Simulation summary

formula  space group  theory  calculated least direct gap [eV]
Bi2RhS4  C2/m  DFT-HSE06  0.19